Simulation summary

crystal & symmetry & functional & remark & calculated band gap [eV] \\
\hline
tetragonal Ba3Fe2GeO5PSc2 & I4mm & DFT-r2SCAN & - & 0.00 \\
tetragonal Mn$_{3}$Al$_{5}$ & I$\bar{4}$2d & DFT-r2SCAN & - & 0.00 \\
tetragonal BaCu$_{2}$O$_{2}$ & I4$_{1}$/amd & r2SCANh & - & 2.34 \\
cubic Rb$_{2}$PaCl$_{6}$ & Fm$\bar{3}$m & HSEsol & - & 3.27 \\
tetragonal K5TbCu8F32 & P422, no. 89 & DFT-HSE06 & 4f levels left out & 4.07 \\
monoclinic Ta$_{4}$Ni$_{3}$PtB$_{4}$ & Pm & DFT-r2SCAN & - & 0.00 \\
tetragonal NiPd$_{6}$Tl & P4/mmm & DFT-r2SCAN & - & 0.00 \\
tetragonal ZnPtS$_{2}$ & P4$_{2}$/mmc & DFT-HSE06 & - & 1.75 \\
trigonal Mg$_{3}$Si$_{4}$(BF$_{4}$)$_{6}$F$_{16}$ & P$\bar{3}$ & DFT-HSE06 & - & 10.36 \\
trigonal NaAlTe$_{2}$ & P3$_{1}$21 & DFT-HSE06 & - & 2.89 \\
K5Ti3F14 & P4/mnc & r2SCAN+U & - & 1.87 \\
monoclinic Ba$_{3}$O$_{2}$(O$_{2}$) & C2/m & DFT-r2SCAN & - & 2.52 \\